## Zn3Fr2F8 (C2/m, No. 12)
DFT-r2SCAN results
mean Bader basin volume (Fr): 40.6 Å³
mean Bader basin volume (Zn): 9.1 Å³
mean Bader basin volume (F): 15.3 Å³

## RhNiSrGe2 (I-4m2, No. 119)
DFT-r2SCAN results
mean Bader basin volume (Sr): 17.8 Å³
mean Bader basin volume (Ni): 14.8 Å³
mean Bader basin volume (Rh): 20.1 Å³
mean Bader basin volume (Ge): 19.9 Å³

## MnLi2Br6 (P-31m, No. 162)
r2SCAN+U+rVV10 results
mean Bader basin volume (Li): 3.6 Å³
mean Bader basin volume (Mn): 9.8 Å³
mean Bader basin volume (Br): 34.7 Å³

## Sn2Pd3Ba (P6mm, No. 183)
DFT-r2SCAN results
mean Bader basin volume (Ba): 26.7 Å³
mean Bader basin volume (Pd): 21.8 Å³
mean Bader basin volume (Sn): 21.7 Å³

## FeNa2S2 (Ibam, No. 72)
DFT-r2SCAN results
mean Bader basin volume (Na): 9.7 Å³
mean Bader basin volume (Fe): 12.4 Å³
mean Bader basin volume (S): 34.9 Å³

## Al2TeSeCl2 (Cm, No. 8)
r2SCAN+rVV10 results
mean Bader basin volume (Al): 6.2 Å³
mean Bader basin volume (Te): 45.9 Å³
mean Bader basin volume (Se): 40.9 Å³
mean Bader basin volume (Cl): 36.1 Å³

## Rh6YP4 (P-6, No. 174)
DFT-r2SCAN results
mean Bader basin volume (Y): 13.5 Å³
mean Bader basin volume (Rh): 15.0 Å³
mean Bader basin volume (P): 13.5 Å³

## Sc4C2BiP (P-6m2, No. 187)
DFT-r2SCAN results
mean Bader basin volume (Sc): 10.5 Å³
mean Bader basin volume (C): 18.8 Å³
mean Bader basin volume (Bi): 34.8 Å³
mean Bader basin volume (P): 25.1 Å³

## Rb6AsF12 (R-3, No. 148)
DFT-r2SCAN results
mean Bader basin volume (Rb): 26.3 Å³
mean Bader basin volume (As): 5.0 Å³
mean Bader basin volume (F): 17.2 Å³

## MoGa2CaO6 (C2/c, No. 15)
r2SCAN+U results
mean Bader basin volume (Ca): 11.3 Å³
mean Bader basin volume (Ga): 8.9 Å³
mean Bader basin volume (Mo): 10.8 Å³
mean Bader basin volume (O): 13.9 Å³

## ScCaAsO (Pmma, No. 51)
DFT-r2SCAN results
mean Bader basin volume (Ca): 14.6 Å³
mean Bader basin volume (Sc): 10.4 Å³
mean Bader basin volume (As): 41.0 Å³
mean Bader basin volume (O): 16.5 Å³

## AuRhBa6 (C2/m, No. 12)
r2SCAN+rVV10 results
mean Bader basin volume (Ba): 50.7 Å³
mean Bader basin volume (Rh): 43.5 Å³
mean Bader basin volume (Au): 48.7 Å³